DFT results

Formula, Case, Functional, Remark, Result
isolated system of one neutral germanium atom and one neutral antimony atom, "lowest-lying state found, taken as positive with the positive pole at Sb", scalar-relativistic r²SCAN, -, permanent dipole moment (PDM) at R = 0.7 Å -0.48 D; permanent dipole moment (PDM) at R = 0.8 Å -0.38 D; permanent dipole moment (PDM) at R = 0.9 Å -0.03 D; permanent dipole moment (PDM) at R = 1 Å 0.31 D; permanent dipole moment (PDM) at R = 1.1 Å 0.45 D; permanent dipole moment (PDM) at R = 1.2 Å 0.45 D
gaseous IrH2(hfac)(CO)2, hfac: hexafluoroacetylacetonate, ωB97X-D3(BJ), -, electric dipole moment 1.79 D
gaseous NiH(OH)Cl2, -, ωB97X-D3(BJ), "spin-contaminated; a species has a lower, rearranged form", electric dipole moment 2.04 D
an isolated pair of neutral Tc and Pb atoms, "lowest electronic state found, positive if the Pb end is positive", scalar-relativistic r²SCAN, -, permanent dipole moment (PDM) at R = 1.5 Å -0.58 D; permanent dipole moment (PDM) at R = 1.6 Å 0.13 D; permanent dipole moment (PDM) at R = 1.8 Å -0.05 D; permanent dipole moment (PDM) at R = 2 Å -1.45 D; permanent dipole moment (PDM) at R = 2.2 Å -1.47 D; permanent dipole moment (PDM) at R = 2.4 Å -1.42 D
isolated system of one neutral neon atom and one neutral rhodium atom, "lowest-lying state found, taken as positive with the positive pole at Rh", scalar-relativistic r²SCAN, -, permanent dipole moment (PDM) at R = 1.8 Å -0.97 D; permanent dipole moment (PDM) at R = 2 Å -2.14 D; permanent dipole moment (PDM) at R = 2.2 Å -1.62 D; permanent dipole moment (PDM) at R = 2.4 Å -1.20 D; permanent dipole moment (PDM) at R = 2.6 Å -0.86 D; permanent dipole moment (PDM) at R = 2.8 Å -0.60 D
isolated system of one neutral strontium atom and one neutral hafnium atom, "lowest-lying state found, taken as positive with the positive pole at Hf", scalar-relativistic r²SCAN, -, permanent dipole moment (PDM) at R = 1.4 Å -0.73 D; permanent dipole moment (PDM) at R = 1.5 Å -0.98 D; permanent dipole moment (PDM) at R = 1.6 Å -1.32 D; permanent dipole moment (PDM) at R = 1.8 Å -2.31 D; permanent dipole moment (PDM) at R = 2 Å -5.10 D; permanent dipole moment (PDM) at R = 2.2 Å -4.80 D
gaseous CHI, name: iodomethylene, ωB97M-V without VV10//ωB97X-D3(BJ), a ground state's spin is unsure, electric dipole moment 1.61 D
gaseous Ge(allyl)Me3, name: (allyl)trimethylgermane, ωB97M-V without VV10//ωB97X-D3(BJ), -, electric dipole moment 0.66 D
isolated system of one neutral zinc atom and one neutral lanthanum atom, "lowest-lying state found, taken as positive with the positive pole at La", scalar-relativistic r²SCAN, -, permanent dipole moment (PDM) at R = 2.2 Å 2.07 D; permanent dipole moment (PDM) at R = 2.4 Å 1.50 D; permanent dipole moment (PDM) at R = 2.6 Å 1.21 D
gaseous InMe2, name: dimethylindium, ωB97M-V without VV10//ωB97X-D3(BJ), -, electric dipole moment 0.15 D
gaseous NHF2, -, PBE0-D3(BJ), -, "electric dipole moment 1.88 D; HOMO energy, E_HOMO -8.90 eV; theoretical E_LUMO − E_HOMO 8.67 eV; ZPE 52.2 kJ mol⁻¹; standard molar entropy at 298 K 252 J/(mol K); harmonic wavenumber of the strongest infrared band 944 cm-1"
gaseous Zr(tBu)Cl3, name: (tert-butyl)trichlorozirconium, ωB97M-V without VV10//ωB97X-D3(BJ), -, electric dipole moment 2.36 D